formula	symmetry	theory	result
Ta5N6	P6_3/mcm, No. 193	r²SCAN	current spin polarisation (positive for majority spin) 0.00 %; minimum directional plasma frequency 2.78 eV; max. eigenvalue of the ω_p tensor 3.57 eV; ρλ 18.0 10⁻¹⁶ Ω m²; resistivity times electron mean free path along the axis where the product is smallest 13.6 10⁻¹⁶ Ω m²; (ρλ)_max (worst axis) 21.6 10⁻¹⁶ Ω m²
Zr4TcZn3	P4/mmm, No. 123	r²SCAN	current spin polarisation (positive for majority spin) 0.00 %; minimum directional plasma frequency 1.92 eV; max. eigenvalue of the ω_p tensor 3.33 eV; ρλ 21.9 10⁻¹⁶ Ω m²; resistivity times electron mean free path along the axis where the product is smallest 17.6 10⁻¹⁶ Ω m²; (ρλ)_max (worst axis) 43.5 10⁻¹⁶ Ω m²
Na2N2F	R-3m, No. 166	r²SCAN+rVV10	current spin polarisation (positive for majority spin) -5 %; rms Fermi velocity 2.80 10⁵ m/s; minimum directional plasma frequency 0.53 eV; ρλ 27.2 10⁻¹⁶ Ω m²; resistivity times electron mean free path along the axis where the product is smallest 18.5 10⁻¹⁶ Ω m²; (ρλ)_max (worst axis) 404.2 10⁻¹⁶ Ω m²
YHf3N4	P6_3/mmc, No. 194	r²SCAN	current spin polarisation (positive for majority spin) 0.00 %; minimum directional plasma frequency 4.63 eV; max. eigenvalue of the ω_p tensor 6.39 eV; ρλ 12.8 10⁻¹⁶ Ω m²; resistivity times electron mean free path along the axis where the product is smallest 9.4 10⁻¹⁶ Ω m²; (ρλ)_max (worst axis) 15.6 10⁻¹⁶ Ω m²
Zr4InC3	P6_3/mmc, No. 194	r²SCAN	current spin polarisation (positive for majority spin) 0.00 %; minimum directional plasma frequency 1.51 eV; max. eigenvalue of the ω_p tensor 3.59 eV; ρλ 27.8 10⁻¹⁶ Ω m²; resistivity times electron mean free path along the axis where the product is smallest 20.6 10⁻¹⁶ Ω m²; (ρλ)_max (worst axis) 92.6 10⁻¹⁶ Ω m²
SrCuSn2	Cmcm	r²SCAN	current spin polarisation (positive for majority spin) 0.00 %; minimum directional plasma frequency 2.32 eV; max. eigenvalue of the ω_p tensor 5.48 eV; ρλ 19.5 10⁻¹⁶ Ω m²; resistivity times electron mean free path along the axis where the product is smallest 14.3 10⁻¹⁶ Ω m²; (ρλ)_max (worst axis) 56.2 10⁻¹⁶ Ω m²
Zr2NiGe2	C2/m, No. 12	r²SCAN	current spin polarisation (positive for majority spin) 0.00 %; minimum directional plasma frequency 2.50 eV; max. eigenvalue of the ω_p tensor 2.79 eV; ρλ 24.2 10⁻¹⁶ Ω m²; resistivity times electron mean free path along the axis where the product is smallest 22.3 10⁻¹⁶ Ω m²; (ρλ)_max (worst axis) 25.6 10⁻¹⁶ Ω m²
NdMo6Te8	R-3, No. 148	r²SCAN+rVV10	current spin polarisation (positive for majority spin) 0.00 %; rms Fermi velocity 1.52 10⁵ m/s; minimum directional plasma frequency 1.16 eV; ρλ 51.9 10⁻¹⁶ Ω m²; resistivity times electron mean free path along the axis where the product is smallest 38.3 10⁻¹⁶ Ω m²; (ρλ)_max (worst axis) 63.0 10⁻¹⁶ Ω m²
Ta2TeSe2	P2_1/m, No. 11	r²SCAN+rVV10	current spin polarisation (positive for majority spin) 0.00 %; rms Fermi velocity 2.44 10⁵ m/s; minimum directional plasma frequency 1.16 eV; ρλ 49.5 10⁻¹⁶ Ω m²; resistivity times electron mean free path along the axis where the product is smallest 28.7 10⁻¹⁶ Ω m²; (ρλ)_max (worst axis) 78.8 10⁻¹⁶ Ω m²
V2WMo	Fm-3m	r²SCAN	current spin polarisation (positive for majority spin) 0.00 %; minimum directional plasma frequency 7.74 eV; max. eigenvalue of the ω_p tensor 7.74 eV; ρλ 6.2 10⁻¹⁶ Ω m²; resistivity times electron mean free path along the axis where the product is smallest 6.2 10⁻¹⁶ Ω m²; (ρλ)_max (worst axis) 6.2 10⁻¹⁶ Ω m²
Ca2GaGe	Amm2, No. 38	r²SCAN	current spin polarisation (positive for majority spin) 0.00 %; minimum directional plasma frequency 1.27 eV; max. eigenvalue of the ω_p tensor 3.99 eV; ρλ 38.1 10⁻¹⁶ Ω m²; resistivity times electron mean free path along the axis where the product is smallest 16.8 10⁻¹⁶ Ω m²; (ρλ)_max (worst axis) 124.9 10⁻¹⁶ Ω m²
Cu5ZnP	P4/mmm	r²SCAN	current spin polarisation (positive for majority spin) 0.00 %; minimum directional plasma frequency 6.50 eV; max. eigenvalue of the ω_p tensor 6.72 eV; ρλ 9.5 10⁻¹⁶ Ω m²; resistivity times electron mean free path along the axis where the product is smallest 9.4 10⁻¹⁶ Ω m²; (ρλ)_max (worst axis) 9.5 10⁻¹⁶ Ω m²